Computed values

With PBE+D3, we obtain for MgCu2 (Fd-3m) a bulk modulus B_0 of 107 GPa. In the lab, it shows a bulk modulus of 88 GPa (single crystal, 300 K, adiabatic, from single-crystal elastic constants).

With r²SCAN, we obtain for Ti4Mn3Fe (P4/mmm) a bulk modulus B_0 of 99 GPa.